{"formula": "aqueous half-reaction [MoOF(OH)3]⁻ + H2O + H⁺ + e⁻ ⇌ [MoF(OH)4(H2O)]⁻", "xc": "LC-ωPBE-D3(BJ)/SMD//B3LYP-D4 with no outer waters", "remark": "the same calculation in ωB97M-V/SMD missed its lab check; the method's mean absolute error on like measurements is 0.44 V", "standard reduction potential vs SHE [V]": -0.62}
{"formula": "aqueous half-reaction [Ni(OH)3(H2O)3] + e⁻ ⇌ [Ni(OH)3(H2O)3]⁻", "xc": "PBE0-D3(BJ)/SMD//B3LYP-D4 with 12 explicit outer waters", "remark": "the method's mean absolute error on like measurements is 0.19 V", "standard reduction potential vs SHE [V]": 1.47}
{"formula": "aqueous half-reaction [Cu(NCS)(H2O)5]⁺ + e⁻ ⇌ [Cu(NCS)(H2O)3] + 2 H2O", "case": "ligand, in any protonation state: thiocyanate", "xc": "ωB97M-V/C-PCM//B3LYP-D4 with no outer waters and a literature proton hydration energy", "remark": "the same calculation in ωB97M-V/SMD missed its lab check", "standard reduction potential vs SHE [V]": 0.87}
{"formula": "aqueous half-reaction [MoOCl(OH)3(H2O)]⁻ + e⁻ ⇌ [MoCl(OH)5]²⁻", "xc": "r2SCAN-D4/SMD//B3LYP-D4 with no outer waters and a literature proton hydration energy", "remark": "the same calculation in ωB97M-V/SMD missed its lab check; the method's mean absolute error on like measurements is 0.26 V", "standard reduction potential vs SHE [V]": -1.42}
{"formula": "aqueous half-reaction [MoOF4(OH)]²⁻ + H⁺ + e⁻ ⇌ [MoF4(OH)2]²⁻", "xc": "PBE0-D3(BJ)/SMD//B3LYP-D4 with 12 explicit outer waters", "remark": "the method's mean absolute error on like measurements is 0.19 V", "standard reduction potential vs SHE [V]": -0.25}
{"formula": "half-reaction [Pt(OH)5(H2O)]⁻(aq) + 2 H⁺(aq) + 2 e⁻ → [Pt(OH)3(H2O)]⁻(aq) + 2 H2O", "xc": "ωB97M-V/SMD//B3LYP-D4 with 12 explicit outer waters plus a DLPNO-CCSD(T) correction found without them", "remark": "the method's mean absolute error on like measurements is 0.09 V", "standard reduction potential vs SHE [V]": 0.82}
{"formula": "aqueous half-reaction [VCl(H2O)5]²⁺ + e⁻ ⇌ [VCl(H2O)5]⁺", "xc": "PBE0-D3(BJ)/SMD//B3LYP-D4 with 12 explicit outer waters", "remark": "the method's mean absolute error on like measurements is 0.19 V", "standard reduction potential vs SHE [V]": -0.11}
{"formula": "aqueous half-reaction [Fe(H2O)6]³⁺ + e⁻ ⇌ [Fe(H2O)6]²⁺", "xc": "PBE0-D3(BJ)/SMD//B3LYP-D4 with 12 explicit outer waters", "remark": "the method's mean absolute error on like measurements is 0.19 V", "standard reduction potential vs SHE [V]": 0.91}
{"formula": "aqueous half-reaction [MoO(OH)3(H2O)] + H2O + e⁻ ⇌ [Mo(OH)5(H2O)]⁻", "xc": "ωB97M-V/SMD//B3LYP-D4 with 12 explicit outer waters", "remark": "the method's mean absolute error on like measurements is 0.19 V", "standard reduction potential vs SHE [V]": -0.64}
{"formula": "aqueous half-reaction [RuO(H2O)5]²⁺ + e⁻ ⇌ [Ru(OH)2(H2O)4]⁺", "xc": "PBE0-D3(BJ)/SMD//B3LYP-D4 with no outer waters and a literature proton hydration energy", "remark": "the same calculation in ωB97M-V/SMD missed its lab check; the method's mean absolute error on like measurements is 0.38 V", "standard reduction potential vs SHE [V]": 0.99}
{"formula": "half-reaction [Sn(OH)5(H2O)]⁻(aq) + 2 H⁺(aq) + 2 e⁻ → [Sn(OH)3]⁻(aq) + 3 H2O", "xc": "ωB97M-V/SMD//B3LYP-D4 with 12 explicit outer waters", "remark": "the method's mean absolute error on like measurements is 0.19 V", "standard reduction potential vs SHE [V]": 0.02}
{"formula": "aqueous half-reaction [PtCl3(OH)3]²⁻ + 2 H⁺ + 2 e⁻ ⇌ [PtCl3(OH)]²⁻ + 2 H2O", "xc": "ωB97M-V/SMD//B3LYP-D4 with 12 explicit outer waters", "remark": "the method's mean absolute error on like measurements is 0.19 V", "standard reduction potential vs SHE [V]": 1.08}
{"formula": "aqueous half-reaction [Co(C2H7NO)(H2O)4]³⁺ + e⁻ ⇌ [Co(C2H7NO)(H2O)4]²⁺", "case": "ligand, in any protonation state: ethanolamine", "xc": "ωB97M-V/SMD//B3LYP-D4 with no outer waters and a literature proton hydration energy", "remark": "this method missed its lab check; the method's mean absolute error on like measurements is 0.49 V", "standard reduction potential vs SHE [V]": 2.35}
{"formula": "the aqueous half-reaction [VOF2(H2O)3]⁺ + e⁻ ⇌ [VOF2(H2O)3]", "xc": "ωB97M-V/SMD//B3LYP-D4 with 12 explicit outer waters", "remark": "the method's mean absolute error on like measurements is 0.19 V", "standard reduction potential vs SHE [V]": 1.44}
{"formula": "aqueous [AuCl(OH)(H2O)2]⁺/[AuCl(OH)]⁻ redox couple (2 e⁻, 2 H2O released on reduction)", "xc": "DLPNO-CCSD(T)/CBS//B3LYP-D4 plus ωB97M-V/SMD solvation with no outer waters and a literature proton hydration energy", "remark": "the same calculation in ωB97M-V/SMD missed its lab check; the method's mean absolute error on like measurements is 0.29 V", "standard reduction potential vs SHE [V]": 1.41}
{"formula": "aqueous half-reaction [Co(C6H5N3)(H2O)5]³⁺ + e⁻ ⇌ [Co(C6H5N3)(H2O)5]²⁺", "case": "ligand, in any protonation state: benzotriazole", "xc": "ωB97M-V/SMD//B3LYP-D4 with 12 explicit outer waters", "remark": "the method's mean absolute error on like measurements is 0.19 V", "standard reduction potential vs SHE [V]": 1.77}
{"formula": "aqueous half-reaction [Fe(CH3N5)(OH)(H2O)4]²⁺ + e⁻ ⇌ [Fe(CH2N5)(H2O)5]⁺", "case": "ligand, in any protonation state: 5-aminotetrazolate", "xc": "PBE0-D3(BJ)/SMD//B3LYP-D4 with 12 explicit outer waters", "remark": "the method's mean absolute error on like measurements is 0.19 V", "standard reduction potential vs SHE [V]": 0.77}
{"formula": "aqueous half-reaction [Ge(OH)3(H2O)2]⁺ + 2 H⁺ + 2 e⁻ ⇌ [Ge(OH)(H2O)3]⁺ + H2O", "xc": "DLPNO-CCSD(T)/CBS//B3LYP-D4 plus ωB97M-V/SMD solvation with no outer waters", "remark": "the same calculation in ωB97M-V/SMD missed its lab check; the method's mean absolute error on like measurements is 0.29 V", "standard reduction potential vs SHE [V]": -0.06}
{"formula": "aqueous half-reaction [Pt(OH)6]²⁻ + 2 H⁺ + 2 e⁻ ⇌ [Pt(OH)4]²⁻ + 2 H2O", "xc": "PBE0-D3(BJ)/SMD//B3LYP-D4 with 12 explicit outer waters", "remark": "the method's mean absolute error on like measurements is 0.19 V", "standard reduction potential vs SHE [V]": 0.77}
{"formula": "aqueous half-reaction [Cu(C2H3N3)(H2O)5]²⁺ + e⁻ ⇌ [Cu(C2H3N3)(H2O)2]⁺ + 3 H2O", "case": "ligand, in any protonation state: 1,2,3-triazole", "xc": "PBE0-D3(BJ)/SMD//B3LYP-D4 with no outer waters and a literature proton hydration energy", "remark": "the same calculation in ωB97M-V/SMD missed its lab check; the method's mean absolute error on like measurements is 0.38 V", "standard reduction potential vs SHE [V]": 0.66}
{"formula": "the aqueous half-reaction [Co(OH)4(H2O)2]⁻ + e⁻ ⇌ [Co(OH)4]²⁻ + 2 H2O", "xc": "r2SCAN-D4/SMD//B3LYP-D4 with no outer waters and a literature proton hydration energy", "remark": "the same calculation in ωB97M-V/SMD missed its lab check; the method's mean absolute error on like measurements is 0.26 V", "standard reduction potential vs SHE [V]": -0.10}
{"formula": "the aqueous half-reaction [Ru(OH)(H2O)5]²⁺ + e⁻ ⇌ [Ru(OH)(H2O)5]⁺", "xc": "r2SCAN-D4/SMD//B3LYP-D4 with no outer waters and a literature proton hydration energy", "remark": "the same calculation in ωB97M-V/SMD missed its lab check; the method's mean absolute error on like measurements is 0.26 V", "standard reduction potential vs SHE [V]": -0.47}
{"formula": "aqueous half-reaction [CoCl4(H2O)2]⁻ + e⁻ ⇌ [CoCl4]²⁻ + 2 H2O", "xc": "r2SCAN-D4/SMD//B3LYP-D4 with 12 explicit outer waters", "remark": "the method's mean absolute error on like measurements is 0.30 V; a closed shell was kept, though an open one is lower", "standard reduction potential vs SHE [V]": 1.16}
{"formula": "aqueous half-reaction [Cu(CH4N2S)(H2O)5]²⁺ + e⁻ ⇌ [Cu(CH4N2S)(H2O)3]⁺ + 2 H2O", "case": "ligand, in any protonation state: thiourea", "xc": "ωB97M-V/C-PCM//B3LYP-D4 with no outer waters and a literature proton hydration energy", "remark": "the same calculation in ωB97M-V/SMD missed its lab check; a structure keeps a stray imaginary mode", "standard reduction potential vs SHE [V]": 1.16}
{"formula": "aqueous half-reaction [Cu(OH)(H2O)5]⁺ + H⁺ + e⁻ ⇌ [Cu(H2O)4]⁺ + 2 H2O", "xc": "r2SCAN-D4/SMD//B3LYP-D4 with no outer waters", "remark": "the same calculation in ωB97M-V/SMD missed its lab check; the method's mean absolute error on like measurements is 0.26 V", "standard reduction potential vs SHE [V]": 0.50}
{"formula": "aqueous half-reaction [VO2Cl(OH)]⁻ + H2O + e⁻ ⇌ [VOCl(OH)3]²⁻", "xc": "ωB97M-V/SMD//B3LYP-D4 with no outer waters and a literature proton hydration energy", "remark": "this method missed its lab check; the method's mean absolute error on like measurements is 0.49 V", "standard reduction potential vs SHE [V]": -0.02}
{"formula": "aqueous half-reaction [VO2Cl(OH)]⁻ + H2O + H⁺ + e⁻ ⇌ [VOCl(OH)2(H2O)]⁻", "xc": "ωB97M-V/C-PCM//B3LYP-D4 with no outer waters", "remark": "the same calculation in ωB97M-V/SMD missed its lab check", "standard reduction potential vs SHE [V]": 0.59}
{"formula": "aqueous half-reaction [Fe(C6H5N3)(H2O)5]³⁺ + e⁻ ⇌ [Fe(C6H5N3)(H2O)5]²⁺", "case": "ligand, in any protonation state: benzotriazole", "xc": "PBE0-D3(BJ)/SMD//B3LYP-D4 with 12 explicit outer waters", "remark": "the method's mean absolute error on like measurements is 0.19 V", "standard reduction potential vs SHE [V]": 0.95}
{"formula": "the aqueous half-reaction [Cu(OH)4]⁻ + H⁺ + e⁻ ⇌ [Cu(OH)3(H2O)]⁻", "xc": "r2SCAN-D4/SMD//B3LYP-D4 with no outer waters", "remark": "the same calculation in ωB97M-V/SMD missed its lab check; the method's mean absolute error on like measurements is 0.26 V", "standard reduction potential vs SHE [V]": 0.81}
{"formula": "the aqueous half-reaction [Pt(OH)4(H2O)2] + 2 e⁻ ⇌ [Pt(OH)4]²⁻ + 2 H2O", "xc": "LC-ωPBE-D3(BJ)/SMD//B3LYP-D4 with no outer waters and a literature proton hydration energy", "remark": "the same calculation in ωB97M-V/SMD missed its lab check; the method's mean absolute error on like measurements is 0.44 V", "standard reduction potential vs SHE [V]": 0.33}
{"formula": "the aqueous half-reaction [Pd(OH)4(H2O)2] + 2 e⁻ ⇌ [Pd(OH)4]²⁻ + 2 H2O", "xc": "ωB97M-V/SMD//B3LYP-D4 with 12 explicit outer waters plus a DLPNO-CCSD(T) correction found without them", "remark": "the method's mean absolute error on like measurements is 0.09 V", "standard reduction potential vs SHE [V]": 0.88}
{"formula": "aqueous half-reaction [RuO2F2(H2O)] + H2O + 2 e⁻ ⇌ [RuF2(OH)4]²⁻", "xc": "LC-ωPBE-D3(BJ)/SMD//B3LYP-D4 with no outer waters and a literature proton hydration energy", "remark": "the same calculation in ωB97M-V/SMD missed its lab check; the method's mean absolute error on like measurements is 0.44 V", "standard reduction potential vs SHE [V]": 1.01}